First-principles data

compound & symmetry & case & functional & result \\
\hline
MgHg$_{2}$N$_{2}$ & No. 164 & neutral Hg vacancy, 35-atom cell & DFT-LDA & electronic density of states near the Fermi level (within about 0.4 eV) 0.486 states/eV per atom \\
Co$_{2}$B & No. 140 & Pd atom occupying a Co lattice site, 6.25% Pd & GGA-PBEsol & electronic density of states near the Fermi level (within about 0.4 eV) 1.006 states/eV per atom; electron spin polarization in an energy window around E$_{F}$ -50.47 %; max. atomic spin moment m$_{s}$ 1.252 Bohr magnetons \\
TiCrO4 & Pmn21 & - & r²SCAN & electronic density of states near the Fermi level (within about 0.4 eV) 0.158 states/eV per atom; electron spin polarization in an energy window around E$_{F}$ 100 %; max. atomic spin moment m$_{s}$ 1.755 Bohr magnetons \\
Hf$_{4}$Ti$_{3}$N$_{7}$ & No. 166 & - & GGA-PBEsol & electronic density of states near the Fermi level (within about 0.4 eV) 0.345 states/eV per atom \\
ZrTiSi4 & F222 & neutral C interstitial, 36-atom cell & GGA-PBE & electronic density of states near the Fermi level (within about 0.4 eV) 0.319 states/eV per atom \\
Sc2Pt & Pnma & (001) surface, 16.5 Å film & GGA-PBE & electronic density of states near the Fermi level (within about 0.4 eV) 1.062 states/eV per atom \\
NbTi$_{3}$O$_{8}$ & No. 65 & In atom occupying a Ti lattice site (site 2 of 2), 1 in 6 & r²SCAN & electronic density of states near the Fermi level (within about 0.4 eV) 0.399 states/eV per atom \\
Pt$_{2}$Ge & No. 157 & Sb atom occupying a Ge lattice site (site 2 of 2), 1 in 9 & WC & electronic density of states near the Fermi level (within about 0.4 eV) 0.197 states/eV per atom \\
RuNiAl$_{2}$ & No. 123 & - & WC & electronic density of states near the Fermi level (within about 0.4 eV) 0.365 states/eV per atom \\
PdNiGaAs & No. 31 & - & GGA-PBEsol & electronic density of states near the Fermi level (within about 0.4 eV) 0.345 states/eV per atom \\
Fe2OSe & Cmmm & Br substituting for O, 1 in 8 & GGA-PBEsol & electronic density of states near the Fermi level (within about 0.4 eV) 0.945 states/eV per atom; electron spin polarization in an energy window around E$_{F}$ 1.78 %; M$_{tot}$ per cell 1.275 Bohr magnetons; max. atomic spin moment m$_{s}$ 2.774 Bohr magnetons \\
rutile VO$_{2}$ & No. 136 & F atom occupying an O lattice site, 25% F & WC & electronic density of states near the Fermi level (within about 0.4 eV) 0.466 states/eV per atom; electron spin polarization in an energy window around E$_{F}$ 92.69 %; M$_{tot}$ per cell 3 Bohr magnetons; max. atomic spin moment m$_{s}$ 1.516 Bohr magnetons \\